amorphous SiO2 with 4.1 OH groups/nm², surface O atom (bonded to Si, and to Si of the adsorbate; 0.3 Å below the adsorbate-free surface's top heavy atom; one of 2 alike) beside the adsorbed product of the step O-H* + O-SiH(NMe2)2* → (O)2SiH(NMe2)* + HNMe2 (earlier: SiH(NMe2)3 binds at O-H and loses NMe2 as HNMe2), coverage = 0.69/nm2 | r2SCAN+rVV10 (remark: one small patch, and a learned potential made the glass; the surface is metastable, as it has a lower form; the product may have lower forms) | interatomic distance between bonded O and Si atoms: 1.61 Å | bond length between surface O and adsorbate Si: 1.63 Å